Calculated properties

HSE06 ΔSCF on r²SCAN+rVV10 geometries run on hydroxylated m-HfO2(-111) with terminal and bridging OH coverages of 2.3 and 2.3 nm⁻², surface Hf atom (bonded to 6 O, and to O of the adsorbate; 2.0 Å below the adsorbate-free surface's top heavy atom) beside reacted SiMe3(OMe) (split into C3H9Si (on O) and CH3O (on Hf)), coverage 0.76 per nm² (remark: its lab check passed, but had no case like this; its calibration, in a metal, may not carry over; other products may be lower; less sure for a transition metal in a compound) finished: Hf 4f7/2 core-level binding energy (CLBE, from the surface's pre-adsorption vacuum level, aligned to one measured peak) = 21.16 eV